Simulation summary

With r²SCAN, we obtain for the 24 Ga atoms in InGaZnO4 (amorphous, quench rate = 270 K/ps) (quenched, defect-free, sample ID 1) (remark: not checked against measurements; a learned potential made the glass) an average initial-state Ga 1s binding energy shift of the 18 atoms coordinated by 4 O, relative to the average over all Ga atoms of 0.00 eV and an average initial-state Ga 1s binding energy shift of the 5 atoms coordinated by 5 O, relative to the average over all Ga atoms of -0.12 eV.
With r²SCAN + T-matrix and Boltzmann transport, we obtain for a vacancy on C's site in 4H-SiC (P63mc) (4H polytype, hexagonal (h) C site, charge +2, no free-carrier scattering, 1e20 defects/cm³, averaged over directions) (remark: this method missed its lab check on dopants that give free carriers; the defect's scattering is probably a little low; a lower structure may have been missed; this charge state may not be the stable one) a lattice thermal conductivity κL at 300 K for a boundary mean free path of 20 nm of 24.3 W/(m K), a lattice thermal conductivity κL at 300 K for a boundary mean free path of 100 nm of 49.0 W/(m K) and a lattice thermal conductivity κL at 300 K for a boundary mean free path of 1000 nm of 85.8 W/(m K).
Calculations on the reaction Si2* → 2 Si* on Rh(211) with r²SCAN+rVV10//rev-vdW-DF2 (remark: not checked against measurements; an adsorbate's atoms are at most weakly bonded to each other; the slab's lower magnetic state isn't used) yield a ΔrE for separately adsorbed species of -0.30 eV.
With r²SCAN, we obtain for an O atom (bonded to 3 Ga; 3.43 Å from the defect) at an O vacancy (charge 0; the missing O was bonded to 3 Ga; nearest metals Ga at 1.5 Å, Ga at 1.7 Å, Ga at 2.0 Å, Ga at 2.8 Å and Ga at 3.1 Å) in Ga2O3 with an amorphous structure (remark: such values missed their lab check; a learned potential made the glass) a C_Q (e²qQ/h) of ¹⁷O of 6.26 MHz and an asymmetry ηQ of the quadrupole coupling tensor of 0.81.
With PBEsol, we obtain for As substituting for Si at the Σ19 (331)[1-10] symmetric tilt grain boundary in diamond-cubic Si (charge state 0, one solute atom per 0.97 nm²) (remark: not checked against measurements; a carrier is delocalized, so it depends on the cell's size) an impurity segregation energy from substitutional solution in bulk silicon, energetically most favourable site (negative if bound) of -0.20 eV.
Calculations on the gas-phase ion-pair formation e⁻ + Zr(MeCp)(OMe) → Zr(OMe)⁺ + MeCp⁻ + e⁻ with PBE0-D3(BJ)//ωB97X-D3(BJ) (remark: not checked against measurements) yield a thermodynamic energy threshold E_thr at 0 K of 8.81 eV.
Calculations on orthorhombic AuLa (Cmcm) (after r2SCAN structural relaxation, unit cell with a < c < b) with LAK yield a Fermi velocity averaged over the Fermi surface of 5.60 ×10⁵ m/s.
Calculations on the polar Pca2₁ phase of HfO2 with 3.12 cat.% Sr and compensating vacancies on 1.56% of O sites (zero external stress, single Hf31SrO63 SQS cell, concerted ferroelectric switching via tetragonal geometry) with LDA (remark: not checked against measurements) yield a polarization reversal barrier of 67.1 meV per formula unit, a relative energy of the reversed state (initial state = 0, dopants not redistributed) of 27.6 meV per formula unit and a c-axis spontaneous polarization, half the polarization change on switching of 51.8 μC cm⁻².
With r²SCAN, we obtain for the F_i–As_Ge center in diamond-cubic Ge (Fd-3m) (at the measured lattice, charge 0, atom: As with 4 Ge at 2.48 to 2.67 Å, part of the defect) a net Bader charge on As in the ground state of -0.43 e.
With LAK on r²SCAN geometries, we obtain for Ge (Fd-3m) substitutionally doped with 1.4×10²¹ cm⁻³ Al (3.12 at.%) (non-SOC calculation, ordered array of neutral impurities, host at its undoped r2SCAN lattice constants, conduction band edge defined at L) (remark: the same calculation in HSE06 missed its lab check) a theoretical Δ(EC − EV) of the pristine host with the same density p of jellium-compensated holes of 0.007 eV, an increase in the absorption threshold energy on adding the same number of holes to the undoped host in jellium of 0.881 eV, an optical effective mass m*_opt of the dopant-free host with as many holes and a uniform neutralizing background of 0.329 mₑ and an unscreened Drude plasma frequency of the pure host with equivalent jellium-compensated hole doping of 2.39 eV.
Calculations on the V_Al–H complex in cubic AlSc (Pm-3m) with RPBE on rescaled r²SCAN geometries (remark: not checked against measurements) yield a log₁₀(N_vac/N_host) for a trapped H fraction of 0.5 at T = 100 °C of -8.4, a log₁₀(N_vac/N_host) for a trapped H fraction of 0.5 at T = 400 °C of -4.9 and a log₁₀(N_vac/N_host) for a trapped H fraction of 0.5 at T = 800 °C of -3.2.
With HSE06 on r²SCAN geometries, we obtain for an O atom (bonded to 4 In at 2.14 to 2.21 Å) in In-Ga-Zn oxide (amorphous, 3:1:1 metal atomic ratio) (quenched, defect-free, sample ID 1) (remark: such values missed their lab check; a learned potential made the glass) a C_Q (e²qQ/h) of ¹⁷O of 1.15 MHz.
With CCSD(T)//PBE0-D3(BJ), we obtain for the gas-phase reaction [Ta(NH2)5]2 → 2 Ta(NH2)5 (remark: not checked against measurements) a ΔH_298K of dissociation of 148.6 kJ/mol.
With transition-state theory on rev-vdW-DF2//r²SCAN+rVV10, we obtain for the reaction O-H* + Hf(MeCp)2Me(OMe) → O-Hf(MeCp)2(OMe)* + CH4 (Hf(MeCp)2Me(OMe) = methoxo(methyl)bis(methylcyclopentadienyl)hafnium) on amorphous TiO2 with 4.1 OH per nm² (1.46 nm² cell, gas at 10 Pa) (remark: this method missed its lab check on sticking probabilities; one patch of a glass that a learned potential made) a decadic logarithm of the rate coefficient in s⁻¹ for reaction out of the adsorbed state at 250 °C of 10.0.
Calculations on ThCr2Si2-type Co2ScSi2 with RPBE (remark: not checked against measurements) yield an a-axis ρ₀λ figure of merit in the constant-mean-free-path approximation of 17.7 ×10⁻¹⁶ Ω m², a ρ₀λ product along c (constant mean free path approximation) of 10.6 ×10⁻¹⁶ Ω m² and a directionally averaged resistivity–mean free path product, constant-λ approximation of 14.5 ×10⁻¹⁶ Ω m².
With HISS + one-dimensional multiphonon theory with HSE06 coupling, we obtain for the point defect Pt_Si in β-N4Si3 (P6_3/m) (total magnetic moment 0 μB for q = -2 and 1 μB for q = -3) (remark: the spin is unsure; the repulsion is overstated; depends on where the coupling is taken; such values missed their lab check badly, and real capture can be far faster) a direct multiphonon electron capture cross-section at 300 K, charge state -2 of 1.6e-24 cm².